Computed values

Compound  Symmetry  System  Method  Remark  Result
a-Al2O3 with 7.2 F/nm²  -  ligand transfer F* + GaCl3 → Cl* + GaFCl2, which hands Cl to a top Al atom (originally bonded to 2 O and 2 F), 1.11 nm² cell  r²SCAN+rVV10  this method missed its lab check on barriers; a higher saddle may lie on the way; a lower path may exist; one patch of a glass that a learned potential made; the surface is metastable, as it has a lower form  activation barrier (from the adsorbed state) 1.06 eV; transition-state energy (relative to the separated reactants) -0.50 eV; reverse barrier (from the adsorbed products) 0.01 eV; overall barrier (largest rise from any state to a later one, desorption included) 2.14 eV
amorphous In-Ga-Zn-O (In:Ga:Zn = 2:3:1)  -  O atom (bonded to 1 In, 1 Ga and 1 Zn; 3.43 Å from the defect) at an O vacancy (charge +2; the missing O was bonded to 1 In and 2 Ga; nearest metals Ga at 2.4 Å, In at 2.5 Å, Ga at 3.4 Å, In at 3.4 Å and Ga at 3.4 Å)  r²SCAN  such values missed their lab check; a learned potential made the glass; includes a lasting rearrangement of the glass  quadrupole coupling C_Q of ¹⁷O 4.75 MHz; field-gradient asymmetry η 0.11
4H-SiC  -  boron substituting for silicon next to vanadium substituting for silicon, 4H polytype, charge -1, spin 1/2, on the hexagonal site of Si and the quasi-cubic site of Si, about C1 symmetry, nucleus: V with 4 C at 1.95 to 2.02 Å, part of the defect and with the most spin  r²SCAN on HSE06 geometries  not checked against measurements; the sign means little, as η is near 1  quadrupole coupling eQVzz/h of ⁵¹V -5.78 MHz
zinc-blende GaAs  F-43m  Rh on Ga's site, in its lowest form at each charge  DD-r²SCAN  the spin is unsure  lowest principal value of the elastic dipole (positive if it expands the crystal) (charge 0) -4.7 eV; middle principal value of the elastic dipole (positive if it expands the crystal) (charge 0) 0.7 eV; highest principal value of the elastic dipole (positive if it expands the crystal) (charge 0) 0.7 eV
O-deficient, Ca-doped monoclinic Hf0.75Zr0.25O2 (P21/c), 3.12% of cation sites holding Ca and 1.56% of O sites empty for charge neutrality  -  stress-free, one quasi-random Hf23Zr8CaO63 cell  r²SCAN+rVV10  -  effective coordination number of Ca 5.9; mean bond length of Ca 2.268 Å; effective coordination number of Hf 6.7; mean bond length of Hf 2.125 Å; effective coordination number of Zr 6.6; mean bond length of Zr 2.134 Å
La at the Mo(110)/α-Al2O3(0001) coincidence interface with Al-terminated α-Al2O3  -  one solute atom per 0.77 nm², matched at 11:4 surface cells, rotated by 7.1°, Al2O3 strained by 2.4% and -3.9%  GGA-PBEsol  the same calculation in r2SCAN missed its lab check; an idealized interface, with no sites tried inside the Al2O3; the cell's two interfaces act on each other across the thin layer; a lower, rearranged form isn't counted  Rice-Wang change in the work of separation per solute atom (negative if embrittling) (solute on the Mo fracture surface) -1.93 eV
zircon-type HfSiO4  -  titanium–vacancy complex (TiHf–VO), charge +1, spin 1/2, about Cs symmetry, nucleus: O with 1 Si at 1.62 Å, 1 Ti at 2.02 Å and 1 Hf at 2.20 Å, 2.02 Å from the atom with the most spin  DD-PBE0 on HSE06 geometries  the sign means little, as η is near 1  quadrupole coupling eQVzz/h of ¹⁷O -2.67 MHz
gas-phase reaction Ru(cymene) + C6H5OH → RuH(OC6H5)(cymene)  -  second reactant: a molecular model of a phenolic hydroxyl; surface modeled: an oxidised carbon mask, or a resist; cymene: p-cymene  ωB97M-V//ωB97X-D3(BJ) (ωB97X-V for some structures)  not checked against measurements; another of the model's groups binds in the highest saddle, which may lie too low  activation enthalpy at 298 K (from separated reactants, singlet path) -58.1 kJ/mol
tetragonal SrTiO3  #140  cobalt substituting for titanium (CoTi), net spin 2 μB at charge +1 and 1 μB at charge 0  HSE  the same atoms are lower as another defect; the spin is unsure; depends on the cell's size; may include a distortion of the host itself; such barriers missed their lab check, and real ones can be far lower  classical capture barrier from the configuration-coordinate curves (electron capture at charge +1) 1.34 eV; Marcus capture barrier (electron capture at charge +1) 1.30 eV; classical capture barrier from the configuration-coordinate curves (hole capture at charge 0) 0.06 eV; Marcus capture barrier (hole capture at charge 0) 0.06 eV
ordered Hf0.5Zr0.5O2  #7  chromium substituting for hafnium (CrHf), polar orthorhombic phase, Hf and Zr in alternate (001) planes, charge -2, spin 2, about C1 symmetry, nucleus: Zr with 7 O at 2.05 to 2.24 Å, 3.39 Å from the atom with the most spin  DD-PBE0 on HSE06 geometries  hardly checked against measurements for such a metal; the isotropic part is numerically unsure by about 3 MHz; the isotropic part lacks core polarization  isotropic ⁹¹Zr hyperfine coupling a -1.00 MHz
glassy Hf2Si2O5N2  -  one N2 molecule, at one cell's lowest site, centred 2.57 Å from the nearest atom of the undisturbed glass, closest contact N to O 2.50 Å, at rest  r²SCAN+rVV10  a learned potential made the glass  harmonic wavenumber of the guest with the glass held still (highest mode) 2450 cm-1; harmonic wavenumber of the guest with the glass held still (2nd highest mode) 320 cm-1; harmonic wavenumber of the guest with the glass held still (3rd highest mode) 300 cm-1; harmonic wavenumber of the guest with the glass held still (4th highest mode) 240 cm-1; harmonic wavenumber of the guest with the glass held still (5th highest mode) 190 cm-1; harmonic wavenumber of the guest with the glass held still (6th highest mode) 140 cm-1
neutral In–P bond hydrolysis in In(OH)2(H2O)–PH2 (InP cluster model) in water  -  no further explicit waters, etchant at 1 mol/L, hydrolysis  PBE0-D3(BJ)/SMD//B3LYP-D4  this method missed its lab check; the change with temperature is unreliable; the metal has fewer neighbors than in many solids, so may react far more easily than its film; the metal may hold too few waters; ωB97M-V's barriers on metals are below measured ones  log10 of the Eyring rate per bond in s⁻¹ (80 °C, in pure water) -1.6; log10 of the Eyring rate per bond in s⁻¹ (160 °C, in pure water) 0.1
hydroxylated (101) face of α-cristobalite SiO2 with 4.9 OH nm⁻² present as single silanols  -  band of the O-H stretch of weakly hydrogen-bonded OH bonded to Si (one mode per cell) at the reacting site before the step Ta-O-H* + HfCl4 → Ta-O-HfCl3* + HCl (earlier: TaCl5 binds at O-H and loses Cl as HCl, then H2O replaces the grafted group's Cl with OH, releasing HCl (four times)), 1.6 nm² cell  GGA-PBEsol  such values missed their lab check in r2SCAN+rVV10  harmonic wavenumber 3472 cm-1
monoclinic HfO2  #14  nitrogen–tantalum complex (NO–TaHf), in its lowest form at each charge  DD-r²SCAN  the supercell may bias an open shell's anisotropy; not checked against measurements  slope of the formation energy with tensile biaxial strain in the (001) plane (charge -1, Fermi level at the valence band top) -25 meV/%; slope of the formation energy with tensile strain under uniaxial stress along [100] (charge -1, Fermi level at the valence band top) -61 meV/%
NH3-assisted hydrolysis of the Si-H bond of Si(OSiH3)(SiH3)2-H in aqueous solution (cluster model of silicon's native oxide)  -  3 further explicit waters, etchant at 1 mol/L, associative path  ωB97M-V/SMD//B3LYP-D4  this method missed its lab check  electronic energy of the reactant complex relative to the separated reactants -29.2 kJ/mol; electronic energy of the first transition state relative to the separated reactants (Si-O forms and H transfer) -8.8 kJ/mol; electronic energy of the intermediate relative to the separated reactants (adduct) -31.4 kJ/mol; electronic energy of the second transition state relative to the separated reactants (Si-H breaks and H transfer) 10.0 kJ/mol; electronic energy of the product complex relative to the separated reactants -93.2 kJ/mol
a 6-atom Sn cluster on monolayer 1T-PtSe2  -  lowest form found, unreacted with the surface  GGA-PBEsol  the same calculation in r2SCAN+rVV10 missed its lab check  binding energy per atom against isolated adatoms (positive if bound) 1.05 eV; energy to detach one atom as an isolated adatom 1.46 eV; energy to split into adsorbed clusters of 4 and 2 atoms 2.10 eV; energy to split into adsorbed clusters of 3 and 3 atoms 2.16 eV
wurtzite BeO  #186  vacancy–hydrogen complex (v_O–H_i), charge -1, Cs symmetry, local vibrational mode: the 2nd highest of 3  r²SCAN  -  isotope shift of the harmonic wavenumber (D in place of the defect's H) -437.5 cm-1; harmonic H/D wavenumber ratio (D in place of the defect's H) 1.348
the gas-phase protolysis WH(CH3)5 + H2 → WH2(CH3)4 + CH4  -  -  CCSD(T)//ωB97X-D3(BJ)  the same calculation in ωB97M-V missed its lab check on activation energies; its basis overbinds saddles with such heavy atoms, so the barrier is probably too low  activation enthalpy at 298 K (from separated reactants, singlet path) 23.2 kJ/mol
amorphous hydrogenated silicon with 10 at.% hydrogen content (simulated as H12Si108)  -  reaction Si-Si + HCl → Si-Cl + H-Si of one molecule with one Si-Si bond, at one 2.41 Å bond picked as typical, with the attacked Si bonded to 4 Si, and the leaving Si to 4 Si at angles of 90°, 107° and 118° to the bond  PBE0-D3(BJ) on r²SCAN+rVV10 geometries  not checked against measurements; a learned potential made the glass; some cells of the glass have a lower form  energy of the molecule beside the bond before it reacts (relative to the free gas and the empty glass) 0.18 eV
initially bare amorphous InGaZnO4, with O replaced by 2 F at 3.4 per nm²  -  recoil ejection of GaF from the surface, kick along the outward normal to the group GaF as a whole with ligands that it shared with its neighbours, which has 2 Ga-O, 2 Ga-F and 1 F-Zn bonds to the surface and whose Ga lies 1.52 Å below the highest atom, 1.16 nm² cell at 0 K, one trajectory after a recoil of 14.89 eV  r²SCAN molecular dynamics  a learned potential made the glass  gain in potential energy (at 130.69 fs) 8.08 eV
sinoite (Si2N2O)  -  carbon–nitrogen complex (CN–NO), charge -1, spin 1/2, about C1 symmetry, nucleus: C with 3 Si at 1.79 to 1.82 Å, part of the defect and with the most spin  r²SCAN on HSE06 geometries  in a test radical the isotropic part was over 25% off the all-electron value  isotropic ¹³C hyperfine coupling a 103 MHz; axial ¹³C hyperfine coupling b (A∥ = a + 2b) 64.0 MHz
Si dangling bond back-bonded to two Si and one O near the HfO2/Si(001) interface  -  0.4 Å into the Si from interface 1, the upper (001) face of Si against HfO2, total charge 0, reaction: Si-H + H′2 → Si-H′ + HH′  HISS  one path at one site in one model; the same calculation in HSE06 missed its lab check  forward barrier 2.24 eV
Ru(C6H6)(CHD)-based thermal ALD of Ru on a Ru(10-11) substrate with O2 as the counter-reactant  -  doses: 10 Pa for 2 s then 100 Pa for 10 s, with 5 s purges, chd: 1,3-cyclohexadiene  a mean-field microkinetic model on RPBE//rev-vdW-DF2 (worse than guessing on published processes)  this model missed its lab check; the model has no sink for the precursor's carbon, so any that stays limits growth; saturation is unsure, as dense layers rebuild the surface; etching; that may be false, as this functional puts deposition too far uphill  net Ru growth per cycle (300 °C) -0.25 atoms/nm²
Si/Ti-terminated Ti5Si3(0001) with H in a subsurface interstitial position  -  2.1 H atoms/nm², most stable site up to 2.15 Å deep  r²SCAN+rVV10 on rescaled rev-vdW-DF2 geometries  the same calculation in rev-vdW-DF2 missed its lab check on pure metals; the slab may have a lower magnetic state  absorption energy (H taken from gaseous ½ H2, negative if exothermic) -0.60 eV; energy relative to H on the surface 0.87 eV